- hydroxylated rutile SnO2(110), with 4.7 terminal OH and 4.7 bridging OH per nm², after adsorbing 6.2 HCl per nm², removal of one surface atom as SnCl4(g), 1.29 nm² supercell: r2SCAN+rVV10 (remark: not checked against measurements; an upper bound; sensitive to the slab's thickness) removal energy at the easiest site found, with any ligands taken from the surface 5.65 eV
- β-Si$_{3}$N$_{4}$(10$\bar{1}$0) after N → 3 F substitution at 6.0 sites/nm² on the clean surface, removal of one surface atom as SiF4(g), 1.32 nm² supercell: HSE06//r2SCAN+rVV10 (remark: not checked against measurements; a rebuilt layer, which a real surface needn't reach; an upper bound) removal energy at the easiest site found, with any ligands taken from the surface 2.75 eV
- F-exchanged Si(100)-(2×1):H (one H per dimer atom) with 5.1 H per nm² converted to F, removal of one surface atom as SiF4(g), 1.18 nm² supercell: r2SCAN+rVV10 (remark: not checked against measurements; an upper bound) removal energy at the easiest site found, with any ligands taken from the surface 4.48 eV
- otherwise bare In$_{2}$O$_{3}$(111) slab in the bixbyite structure carrying 10.1 adsorbed HF per nm², removal of one surface atom as H2O(g), 1.78 nm² supercell: rev-vdW-DF2//r2SCAN+rVV10 (remark: not checked against measurements; a rebuilt layer, which a real surface needn't reach; an upper bound) removal energy at the easiest site found, with any ligands taken from the surface 0.91 eV
- initially clean Ge(100)-p(2×2) with buckled dimers after adsorption of 9.4 O atoms per nm², removal of one surface atom as GeO(g), 1.28 nm² supercell: r2SCAN+rVV10 (remark: not checked against measurements; a rebuilt layer, which a real surface needn't reach; an upper bound) removal energy at the easiest site found, with any ligands taken from the surface 3.40 eV
- initially bare TiN(100), after replacing 5.6 N per nm² by 3 Cl each, removal of one surface atom as TiCl2(g), 0.71 nm² cell: rev-vdW-DF2//r2SCAN+rVV10 (remark: not checked against measurements; a rebuilt layer, which a real surface needn't reach; an upper bound) removal energy at the easiest site found, with any ligands taken from the surface 3.07 eV
- AlN(10-10), with one OH on each top Al and one H on each top N, after replacing 6.5 OH per nm² by Cl, removal of one surface atom as AlCl3(g), 0.93 nm² cell: RPBE//r2SCAN+rVV10 (remark: not checked against measurements; an upper bound; the starting surface has a lower form) removal energy at the easiest site found, with any ligands taken from the surface 4.22 eV
- initially bare RuAl(110), after adsorbing 12.0 F per nm², removal of one surface atom as RuF5(g), 1.00 nm² cell: r2SCAN+rVV10 (remark: not checked against measurements; a rebuilt layer, which a real surface needn't reach; an upper bound; r2SCAN+rVV10's magnetism here may be an artefact) removal energy at the easiest site found, with any ligands taken from the surface 14.28 eV